tetragonal Pd₂PtSn intermetallic (space group P4/mmm), -4.5% biaxial strain in the (001) plane, other dimensions held by HSE -> avg. Fermi velocity vF 2.983 10⁵ m/s, energy difference ΔE with respect to the unstrained lattice 100.1 meV per atom, average in-plane stress (tensile positive) -25.23 GPa
hcp Co (space group P63/mmc), +2% uniaxial strain along [1-100], other dimensions held by r²SCAN (remark: doubtful) -> avg. Fermi velocity vF 3.574 10⁵ m/s
LaNi2Ge (space group R-3m) by GGA-PBEsol -> avg. Fermi velocity vF 4.080 10⁵ m/s, shear modulus (VRH average) 30.20 GPa, modulus of elasticity (Hill average) 82.47 GPa, elastic constant C11 183.5 GPa, elastic constant C12 68.76 GPa, elastic constant C13 70.89 GPa
tetragonal TiPtNiZn intermetallic (space group I-4m2), -0.75% uniaxial strain along [100] by MGGAC -> avg. Fermi velocity vF 1.698 10⁵ m/s
tetragonal NiRu intermetallic (space group P4/mmm), on the lattice of NiPt by r²SCAN -> avg. Fermi velocity vF 4.292 10⁵ m/s, spin polarization around the Fermi energy 15.16 %
hexagonal Ca₃Ag intermetallic (space group P-6m2) by DFT-LDA (remark: doubtful) -> avg. Fermi velocity vF 3.250 10⁵ m/s
orthorhombic CuPtAl₂ intermetallic (space group Cmmm) by vdW-DF-cx (remark: doubtful) -> avg. Fermi velocity vF 10.48 10⁵ m/s
orthorhombic ZnYGaSn intermetallic (space group Pmmm) by WC (remark: doubtful) -> avg. Fermi velocity vF 6.463 10⁵ m/s
orthorhombic RuIr₃ intermetallic (space group Pmmm) by r²SCAN (remark: doubtful) -> avg. Fermi velocity vF 5.653 10⁵ m/s
orthorhombic hafnium germanide HfGe (space group Cmcm) by MS-B86bl (remark: doubtful) -> avg. Fermi velocity vF 4.573 10⁵ m/s
PtCd3 (space group P4/mmm) by HSE12s (remark: doubtful) -> avg. Fermi velocity vF 11.01 10⁵ m/s
tetragonal ScZrRuCo intermetallic (space group P4mm), -1.2% biaxial strain in the (100) plane by TPSS (remark: doubtful) -> avg. Fermi velocity vF 3.505 10⁵ m/s
monoclinic ordered W₀.₅Mo₀.₅Al (space group Pm), on the lattice of WMoNi2 by HSE (remark: doubtful) -> avg. Fermi velocity vF 5.892 10⁵ m/s
tetragonal MoCu₂ intermetallic (space group P4/mmm) by GGA-PBEsol (remark: doubtful) -> avg. Fermi velocity vF 4.442 10⁵ m/s
hexagonal tungsten zirconium germanide WZrGe₂ (space group P-6m2) by DFT-LDA -> avg. Fermi velocity vF 4.059 10⁵ m/s
cubic Ir₃In intermetallic (space group Pm-3m) by optB86b-vdW (remark: doubtful) -> avg. Fermi velocity vF 3.162 10⁵ m/s
orthorhombic cupric telluride by HSE12s -> avg. Fermi velocity vF 8.824 10⁵ m/s
tetragonal Hf₂RhNi intermetallic (space group P4/mmm) by HSE (remark: doubtful) -> avg. Fermi velocity vF 4.633 10⁵ m/s
cubic Re₃Ga intermetallic (space group Fm-3m), on the lattice of Mn3Ga by r²SCAN (remark: doubtful) -> avg. Fermi velocity vF 3.580 10⁵ m/s
delafossite PtCoO₂, +3% biaxial strain in the (10-10) plane by optB86b-vdW -> avg. Fermi velocity vF 4.109 10⁵ m/s, energy difference ΔE with respect to the unstrained lattice 27.72 meV per atom, average in-plane stress (tensile positive) 13.99 GPa
AuSnSb2 (space group Cmmm), at 0.5 GPa by GGA-PBEsol -> avg. Fermi velocity vF 9.416 10⁵ m/s
cubic Pt₃Rh intermetallic (space group Pm-3m) by r²SCAN (remark: doubtful) -> avg. Fermi velocity vF 3.190 10⁵ m/s
tetragonal Ti₂MoNi intermetallic (space group P4/mmm) by r²SCAN (remark: doubtful) -> avg. Fermi velocity vF 3.043 10⁵ m/s
CaMgAg (space group I4mm) by HSE -> avg. Fermi velocity vF 6.239 10⁵ m/s, shear modulus (VRH average) 20.62 GPa, modulus of elasticity (Hill average) 52.02 GPa, elastic constant C11 58.08 GPa, elastic constant C12 28.79 GPa, elastic constant C13 27.06 GPa